Calculated properties

reidite (ZrSiO<sub>4</sub>) in I4<sub>1</sub>/a, No. 88, substitutional Sn impurity at the Zr site, 1/8 substitution by r2SCAN -> a-axis length 4.729 angstrom, cell parameter along the c axis 10.56 angstrom, ⟨d⟩ from the doped site to its 8 NNs 2.202 angstrom, lattice volume change on a per-atom basis -0.146 %